Calculated properties

compound & theory & remark & defect formation energy at the boundary minus that of the same defect in bulk IrAl [eV] \\
\hline
boundary diffusion of the substitutional-Ni/Al-site-vacancy pair along the Σ3 (111) symmetric tilt boundary with [1-10] tilt axis in CsCl-type IrAl & PBEsol & not checked against measurements & 2.44 \\